crystal & symmetry & case & functional & calculated bandgap energy [eV] & experimental value \\
\hline
zincblende indium phosphide & - & - & HSE06+D3 & 1.59 & band gap 1.34 eV (zincblende, 300 K, direct) \\
NiRhSb6 & C2/m & - & r²SCAN & 0.00 & - \\
AgBiO2 & P2_1/m & - & HSE06 & 2.22 & - \\
Sr2CaP2 & Pnma & - & DD-RSH-CAM with spin-orbit coupling & 1.49 & - \\
Cu2ZnAlF7 & Imma & - & HSE06 & 2.16 & - \\
Ag2HgGeTe4 & I-4 & - & HSE06 & 0.54 & - \\
Cs2NbSeBr5 & I4mm & - & r²SCAN+rVV10 & 1.45 & - \\
Cd3BeS4 & I-42m & start: r²SCAN & GW (G0W0@r²SCAN) & 3.17 & - \\
CaY2Te4 & P2/m & - & HSE06 & 1.22 & - \\
Pd5TlSe & P4/mmm & - & r²SCAN & 0.00 & - \\
TlSn2Br5 & I4/mcm & - & HSE06 & 2.99 & - \\
MgSc2Zr4O12 & P-1 & - & HSE06 & 5.56 & - \\
defect chalcopyrite cadmium gallium telluride & I-4 & - & HSE06 & 2.02 & - \\
Lu17MnAl6O36 & P1 & - & HSE06 & 2.98 & - \\
Rb3Br2Cl & I4/mmm & - & HSE06 & 5.64 & - \\
pre-perovskite PbTiO3 & I4/m & - & r²SCAN+U & 2.77 & - \\